(0 0 1) Rb2Pd3Se4 surface (Fddd, no. 70), outermost layer Rb, subsurface 2 Se by r2SCAN+rVV10 → calculated gap at face 1.04 eV
Cs2WS4 (Pnma), (001) surface, ending in Cs over 2 S by r2SCAN+rVV10 → calculated gap at face 2.40 eV
(1 0 -2) monoclinic LaSc3(BO3)4 surface (C2/c, no. 15), outermost layer half a layer of B4O12, subsurface LaSc3 by r²SCAN → calculated gap at face 3.84 eV
(2 0 -1) KCu2(SO4)2(OH)2 surface (C2/m, no. 12), outermost layer O, subsurface SO and H by r²SCAN → calculated gap at face 0.47 eV
(01-12) Ag2Nb4O11 surface (R-3c, no. 167), outermost layer 0.5 O (out of AgO), subsurface half a layer of NbO, AgO0.5 (out of AgO) and O by r²SCAN → calculated gap at face 2.31 eV
(0 0 1) SnGe2Si surface (I-42d, no. 122), outermost layer half a layer of Ge, subsurface SnSi by r²SCAN → calculated gap at face 0.34 eV
monoclinic As2Se3 (P21/c), (021) surface, ending in half a plane of Se over 2 As (out of As3Se2), Se (out of AsSe), AsSe (out of As2Se), Se, Se, As, half a plane of Se and 2 Se by r2SCAN+rVV10 → calculated gap at face 0.00 eV
(1 0 1) stannite Cu2CdSnTe4 surface, outermost layer half a layer of Cd, subsurface Te by r2SCAN+rVV10 → calculated gap at face 0.19 eV